First-principles data

Calculations on a Zn atom (bonded to 5 O; to 4 O without the defect; 3.60 Å from the defect) at an O vacancy holding one H (charge -1; as H on metal; the missing O was bonded to 4 Zn; nearest metals Zn at 1.8 Å, Zn at 1.9 Å, Zn at 2.2 Å, Zn at 2.8 Å and Zn at 3.4 Å) in a-In-Zn-O (cation ratio In:Zn = 1:5) with DFT (r2SCAN) (remark: such values missed their lab check; a learned potential made the glass; it may ionize in a larger cell; metals trap two of the electrons, and in HSE06 such forms are almost never as stable as charge +1) yield a ⁶⁷Zn NQCC (C_Q) of 20.5 MHz and an electric field gradient asymmetry parameter of 0.42. With DFT (r2SCAN), we obtain for a Zn atom (neighbours O at 1.87, 1.96, 2.02 and 2.05 Å; nearest metal Zn at 2.76 Å; 4.53 Å from the defect) at an O vacancy (charge +1; the missing O was bonded to 1 Ga and 3 Zn; nearest metals Zn at 1.6 Å, Zn at 1.9 Å, Zn at 2.2 Å, Ga at 3.2 Å and Zn at 3.2 Å) in a-Ga-Zn-O (cation ratio Ga:Zn = 1:2) (remark: a learned potential made the glass; this form is never the stable one in HSE06) an atomic s spin population ρ_s in the PAW sphere of 0.005 electrons, a l = 1 projected spin population in the atom's PAW augmentation sphere of 0.003 electrons and a d spin density integrated over the atom's PAW sphere of 0.001 electrons. With PBE0-D3(BJ)//ωB97X-D3(BJ), we obtain for gaseous CHClI2 (name: chlorodiiodomethane) (remark: not checked against measurements) an AIE (cation rearranges) of 9.00 eV, an EA_vert of 0.73 eV and an EA_ad (anion is a loosely bound fragment complex) of 1.61 eV. Calculations on a S substitutional on O in c-indium sesquioxide (charge 0, atom: O with 4 In at 2.11 to 2.25 Å, 4.3 Å from the defect) with PBEsol ΔSCF on r2SCAN geometries (remark: such values missed their lab check) yield an O 1s core-level shift relative to the perfect crystal of 0.24 eV. With r2SCAN with semicore states, we obtain for an In atom (bonded to 6 O at 2.10 to 2.36 Å) in amorphous InGaZnO_x (In/Ga/Zn molar ratio 3/1/1) (quenched, defect-free, sample ID 4) (remark: such values missed their lab check, which had only other elements; a learned potential made the glass) a ¹¹⁵In C_Q of -225 MHz. Calculations on an In atom (bonded to 5 O at 2.09 to 2.21 Å) in amorphous InGaZnO_x (In/Ga/Zn molar ratio 2/3/1) (quenched, defect-free, sample ID 1) with LAK on r2SCAN geometries (remark: such values missed their lab check, which had only other elements; a learned potential made the glass) yield a ¹¹⁵In C_Q of 320 MHz. Calculations on pseudomorphic Ta on Au(100) with rev-vdW-DF2 (remark: the same calculation in r2SCAN+rVV10 missed its lab check on wetting; a layer relaxed to another structure in this method) yield an energy cost per atom of growing monolayer 2 from strain-free bulk metal of -0.40 eV and an energy cost per atom of growing monolayer 3 from strain-free bulk metal of 0.26 eV. Calculations on the transition state for diffusion of B into the ferromagnetic Co(0001) surface (B at 2.1 at./nm², between its strongest binding sites on the surface and within 2.15 Å below it) with rev-vdW-DF2 yield a maximum host-atom displacement of 0.34 Å and a strain energy in the host matrix of 1.43 eV.